First-principles data

TiPt in P4/nmm, no spin / r²SCAN / modulus of elasticity in shear: 63.6 GPa / Young's modulus E: 169 GPa
Ti4CN2 in Cmcm / r²SCAN / modulus of elasticity in shear: 155 GPa / Young's modulus E: 384 GPa
Cu4O3 in I41/amd / r²SCAN / modulus of elasticity in shear: 23 GPa / Young's modulus E: 66 GPa
titanium telluride Ti3Te2 in I4/mmm / r²SCAN / modulus of elasticity in shear: 25 GPa / Young's modulus E: 62 GPa
copper manganese oxide CuMn2O5 in C2/c / r2SCAN+U+rVV10 / modulus of elasticity in shear: 100 GPa / Young's modulus E: 258 GPa
Mg2SeS in R-3m / r2SCAN+rVV10 / modulus of elasticity in shear: 53 GPa / Young's modulus E: 128 GPa
yttrium bismuth oxide YBiO3 in R3c / r2SCAN+rVV10 / modulus of elasticity in shear: 22 GPa / Young's modulus E: 59 GPa
Er-Ni-Al compound Er2Ni2Al in Immm / r²SCAN / modulus of elasticity in shear: 41 GPa / Young's modulus E: 109 GPa
rocksalt YN / r2SCAN+rVV10 / modulus of elasticity in shear: 131 GPa / Young's modulus E: 314 GPa
magnesium tantalum nitride Mg5Ta3N8 in R-3m / r²SCAN / modulus of elasticity in shear: 157 GPa / Young's modulus E: 378 GPa
kotoite-type Cd3(BO3)2 / r²SCAN / modulus of elasticity in shear: 42 GPa / Young's modulus E: 113 GPa
Mn-Rh compound MnRh in Pm-3m / r²SCAN / modulus of elasticity in shear: 64 GPa / Young's modulus E: 172 GPa